First-principles data

Task: estimate the vdW-DF3-opt2 result for Au2CdZn (P4/mmm) (started as Cmmm).
Answer: DOS within ~0.2 eV of EF 0.235 states/eV per atom

Task: estimate the r2SCAN meta-GGA result for B2 HfIr.
Answer: DOS within ~0.2 eV of EF 0.827 states/eV per atom and avg. Fermi velocity vF 6.178 10⁵ m/s